Crystal	Space group	expt.	Functional	Result
Ge3O5	P21/c	-	r2SCAN+rVV10	formation energy -1.75 eV/atom
Mg3NiSb	P4/nmm	-	r2SCAN+rVV10	volume 21.1 Å³/atom
BaPt2O5	Fmmm	-	r²SCAN	magnetic moment 0.00 Bohr magnetons per atom
(110)-oriented B2 TiBe surface	-	-	r²SCAN	work function 4.10 eV
WMn3	Cmcm	-	r²SCAN	formation energy 0.18 eV/atom
white tin (Sn)	-	-	r2SCAN+rVV10	magnetic moment 0.00 Bohr magnetons per atom
Sr2Y2Se5	P-1	-	r²SCAN	theoretical E_gap 2.27 eV
CaFe2O4	P21	CaFe2O4 (Pnma): formation enthalpy = -1476.5 kJ/mol, or -2.1862 eV/atom (298 K)	r2SCAN+U	formation energy -2.14 eV/atom